First-principles data

rhombohedral WMo<sub>5</sub>N<sub>6</sub> (R32), Sb<sub>Mo</sub> (site 1 of 3), substitution level 1/20 by HSEsol -> DOS near E<sub>F</sub> (about ±0.4 eV) 0.372 states/eV per atom
TiRh2Si (I4/mmm), neutral Si-on-Rh antisite, 32-atom cell by HSE -> DOS near E<sub>F</sub> (about ±0.4 eV) 0.333 states/eV per atom